Crystal, Symmetry, Case, Theory, Remark, E_form [eV], experiment
NaCl-type PSn, -, "neutral Sn monovacancy (VSn), 32-atom cell, P-rich", revPBE, doubtful: it includes the strain energy of another functional's geometry, 1.27, -
HfMoN2, P-6m2, "neutral N monovacancy (VN) (next to 3 Hf and 2 Mo), 32-atom cell, from the pure elements", DFT (r2SCAN), -, 2.09, -
CdNa2Sb2Sr, Pmc21, "neutral Cd on the Sr site (CdSr), 24-atom cell, from the pure elements", SevenNet-l3i5 (machine-learned potential), -, 2.19, -
ordered NiZnSb0.5As0.5, P4mm, "neutral Sb monovacancy (VSb), 24-atom cell, from the pure elements", MACE-MPA-0 (machine-learned potential), -, 1.41, -
ordered Ge0.5Si2.5N4, Pm, "neutral N monovacancy (VN) (site 5 of 8), 28-atom cell, from the pure elements", DFT (LDA), doubtful: it includes the strain energy of another functional's geometry, 6.08, -
CoNi3Si8, Pm-3m, "neutral Si vacancy, 24-atom cell, from the pure elements", DFT-PBE, doubtful: it includes the strain energy of another functional's geometry, 1.30, -
ordered In0.75Ga0.25Se0.75S0.25, P3m1, "neutral Se on the S site (SeS), 32-atom cell, from the pure elements", DFT (LDA), doubtful: it includes the strain energy of another functional's geometry, 0.23, -
BrCs4P, R-3m, "neutral P monovacancy (VP), 24-atom cell, from the pure elements", PET-OMat-S (machine-learned potential), -, 1.18, -
Al12Nb, Im-3, "neutral B interstitial (B_{i}), 26-atom cell, Al-rich", SCAN, doubtful: it includes the strain energy of another functional's geometry, 0.39, -
Cu2FN, P-4m2, "neutral F monovacancy (VF), 32-atom cell, from the pure elements", DFT-PBE, -, 3.25, -
VSiC2, P63mc, "neutral Si-on-C antisite (next to 3 Si and 1 V), 32-atom cell, from the pure elements", DFT-PBEsol, -, 2.39, -
Te4Ti5, I4/m, "neutral interstitial Ti (Ti_{i}), 27-atom cell, Te-rich", DFT (LDA), doubtful: it includes the strain energy of another functional's geometry, 2.51, -
S4SnSr2, Ama2, "neutral Sr monovacancy (VSr) (7-fold site), 28-atom cell, from the pure elements", PET-OMat-S (machine-learned potential), -, 5.71, -
As3Sn4, R-3m, "neutral As monovacancy (VAs) (site 1 of 2), 28-atom cell, Sn-rich", DFT (r2SCAN), -, 1.25, -
Al3As2Sb, Cm, "neutral Sb on the Al site (SbAl) (next to 3 As and 1 Sb), 30-atom cell, from the pure elements", PET-OMat-S (machine-learned potential), -, 1.98, -
Sb2Se2Te, R3m, "neutral Sb monovacancy (VSb) (next to 3 Se and 3 Te), 35-atom cell, from the pure elements", r2SCAN+rVV10, doubtful: it includes the strain energy of another functional's geometry, 1.85, -
Ge2Si, C2/m, "neutral Ge monovacancy (VGe) (next to 3 Ge and 1 Si), under +0.5% of biaxial strain in the (001) plane ({311} on the underlying cubic axes), 36-atom cell, Ge-rich", PET-OMat-S (machine-learned potential), -, 2.73, -
ordered Sc0.6Al0.4N, R-3m, "neutral Sc monovacancy (VSc) (site 2 of 2), 40-atom cell, from the pure elements", DFT-PBE, -, 9.12, -
ordered Cd0.875Hg0.125Se0.75Te0.25, Amm2, "neutral Se monovacancy (VSe) (site 4 of 4), 32-atom cell, from the pure elements", r2SCAN+D3(BJ)-ATM, doubtful: it includes the strain energy of another functional's geometry, 2.91, -
LaLuO3, P-3m1, "neutral O monovacancy (VO) (12-fold site), 30-atom cell, from the pure elements", DFT-PBEsol, -, 6.31, -
C5PbSi4, R3m, "neutral Si monovacancy (VSi) (site 4 of 4), 30-atom cell, from the pure elements", DFT-PBE, -, 6.97, -
ordered Cd0.25Hg0.5Zn0.25Te, I-4, "neutral Cd on the Zn site (CdZn), 32-atom cell, from the pure elements", DFT-PBE, doubtful: it includes the strain energy of another functional's geometry, 0.15, -
Si, -, "neutral Si vacancy (VSi), 32-atom cell, from the pure elements", spline MEAM (force field), -, 3.09, Si (Fd-3m): vacancy formation energy 3.6 eV (error 0.5 eV)
ordered AgCl0.25I0.75, P3m1, "neutral Ag monovacancy (VAg) (site 1 of 4), 32-atom cell, from the pure elements", DFT (LDA), doubtful: it includes the strain energy of another functional's geometry, 0.75, -
AlAs2Ga2P, Pm, "neutral As on the Ga site (AsGa) (site 3 of 4), 24-atom cell, from the pure elements", PBEsol+D3(BJ), doubtful: it includes the strain energy of another functional's geometry, 2.10, -
N2RuW, P3m1, "neutral W monovacancy (VW) (site 1 of 2), 32-atom cell, from the pure elements", DFT-PBE, -, -0.51, -
rock-salt RbBr, Fm-3m, "neutral Li interstitial, 32-atom cell, Br-rich", rSCAN, doubtful: it includes the strain energy of another functional's geometry, 1.44, -
ordered Ga0.875Al0.125As, Pm, "neutral As monovacancy (VAs) (site 6 of 6), 32-atom cell, from the pure elements", DFT-PBEsol, -, 3.16, -
ordered In0.25Ga0.75Te0.5Se0.5, P3m1, "neutral interstitial Ga (Ga_{i}), 32-atom cell, from the pure elements", vdW-DF-C09, doubtful: it includes the strain energy of another functional's geometry, 1.34, -
InN3ScY, Imm2, "neutral Sc on the In site (ScIn), 30-atom cell, from the pure elements", PET-OMat-S (machine-learned potential), -, -4.36, -
Mo2VReS8, Pmm2, "neutral Mo vacancy (site 2 of 2), 24-atom cell, from the pure elements", PET-OMat-S (machine-learned potential), doubtful: it includes the strain energy of another functional's geometry, 5.69, -
V2MoRu, Fm-3m, "neutral Mo-on-Ru antisite, 32-atom cell, from the pure elements", PET-MAD-S 1.6 (machine-learned potential), -, 0.40, -